P-4m2 InAlP₂ with 6.8×10²⁰ Zn atoms/cm³ occupying 6.25% of the In positions, ordered alloy, periodic array of neutral dopants, at the undoped r2SCAN lattice, no spin-orbit coupling by HSE06 on r2SCAN geometries (remark: this method missed its lab check) → theoretical E_g(doped) − E_g(undoped), taken between host-like band edges -0.039 eV
bulk SiGe (F-43m) in which 3.12% of the germanium sites are occupied by vanadium (impurity density 7.3×10²⁰ cm⁻³), ordered alloy, periodic array of neutral dopants, at the undoped r2SCAN lattice, no spin-orbit coupling by DFT (r2SCAN) (remark: the same calculation in HSE06 missed its lab check) → theoretical E_g(doped) − E_g(undoped), taken between host-like band edges 0.137 eV
Mo-site-doped 2H-MoTe₂ (P63/mmc) with an atomic ratio Ta/(Mo + Ta) of 2% (2.6×10²⁰ cm⁻³), bulk layered crystal, periodic array of neutral dopants, at the undoped r2SCAN+rVV10 lattice, no spin-orbit coupling by LAK on r2SCAN+rVV10 geometries (remark: the same calculation in HSE06 missed its lab check) → theoretical E_g(doped) − E_g(undoped), taken between host-like band edges -0.017 eV
R3m InGaZnO₄ with 11.1% of the Ga atoms replaced by Ta (1.4×10²¹ cm⁻³), crystal with Ga and Zn in separate layers, periodic array of neutral dopants, at the undoped r2SCAN lattice, site symmetry m, no spin-orbit coupling by HSE06 on r2SCAN geometries (remark: this method missed its lab check; another form is close in energy, and other methods may prefer it) → theoretical E_g(doped) − E_g(undoped), taken between host-like band edges -0.137 eV
P63mc phase of ZnO incorporating 1.2×10²¹ Ge atoms per cm³ in place of 2.78% of its Zn atoms, periodic array of neutral dopants, at the undoped r2SCAN lattice, site symmetry 3m, no spin-orbit coupling by HSE06 on r2SCAN geometries (remark: this method missed its lab check; another form is close in energy, and other methods may prefer it) → theoretical E_g(doped) − E_g(undoped), taken between host-like band edges -0.363 eV
hexagonal WS₂ (2H, P63/mmc) with 6.25% F occupancy of the S site (2.3×10²¹ F atoms/cm³), bulk layered crystal, periodic array of neutral dopants, at the undoped r2SCAN+rVV10 lattice, site symmetry m, no spin-orbit coupling by HSE06 on r2SCAN+rVV10 geometries (remark: not checked against measurements; another form is close in energy, and other methods may prefer it; other states lie between the host-like edges) → theoretical E_g(doped) − E_g(undoped), taken between host-like band edges 0.038 eV, theoretical energy gap between the highest occupied and lowest unoccupied bands of the doped cell on the k-point mesh 1.112 eV
GaAs (F-43m) at a substitutional Y doping level of 3.4×10²⁰ cm⁻³ (Ga-site dopant fraction x = 1.56%), periodic array of neutral dopants, at the undoped r2SCAN lattice, no spin-orbit coupling by DFT (r2SCAN) (remark: the same calculation in HSE06 missed its lab check) → theoretical E_g(doped) − E_g(undoped), taken between host-like band edges 0.046 eV
Be-doped cubic BN (F-43m) with 1.56% of the B sites substituted (1.3×10²¹ cm⁻³), periodic array of neutral dopants, at the undoped r2SCAN lattice, no spin-orbit coupling by DFT (r2SCAN) (remark: the same calculation in HSE06 missed its lab check) → theoretical E_g(doped) − E_g(undoped), taken between host-like band edges -0.039 eV
GaP:Ge (F-43m, [Ge] = 1.5×10²¹ cm⁻³, 6.25% of the Ga sublattice), periodic array of neutral dopants, at the undoped r2SCAN lattice, no spin-orbit coupling by DFT (r2SCAN) (remark: the same calculation in HSE06 missed its lab check) → theoretical E_g(doped) − E_g(undoped), taken between host-like band edges -0.110 eV
CdTe (F-43m) with Li on 6.25% of the Cd sites (9.0×10²⁰ cm⁻³), periodic array of neutral dopants, at the undoped r2SCAN+rVV10 lattice, no spin-orbit coupling by DFT (r2SCAN) (remark: the same calculation in HSE06 missed its lab check) → theoretical E_g(doped) − E_g(undoped), taken between host-like band edges 0.142 eV
β-Ga₂O₃:As (C2/m, [As] = 6.3×10²⁰ cm⁻³, on 1.67% of Ga sites), periodic array of neutral dopants, site beside 6 O, at the undoped r2SCAN lattice, site symmetry m, no spin-orbit coupling by LAK on r2SCAN geometries (remark: not checked against measurements; another form is close in energy, and other methods may prefer it; other states lie between the host-like edges) → theoretical E_g(doped) − E_g(undoped), taken between host-like band edges 0.182 eV
ZnO (P63mc) with Ge on 2.08% of the Zn sites (8.8×10²⁰ cm⁻³), periodic array of neutral dopants, at the undoped r2SCAN lattice, site symmetry 3m, no spin-orbit coupling by HSE06 on r2SCAN geometries (remark: this method missed its lab check) → theoretical E_g(doped) − E_g(undoped), taken between host-like band edges -0.276 eV